DFT results

[DFT (r2SCAN)] NbSbP2O10 in P4mm (remark: doubtful: the cell and its end members may not have kept one structure): mixing energy relative to NbPO5 and SbPO5 in the P4/nmm structure = 6.337 meV atom⁻¹